Simulation summary

crystal & symmetry & functional & calculated direct band gap [eV] & bandgap calculated with spin–orbit coupling (SOC) [eV] \\
\hline
triclinic Li$_{6}$PdSc$_{2}$O$_{7}$ & #2 & HSE & 4.20 & 4.04 \\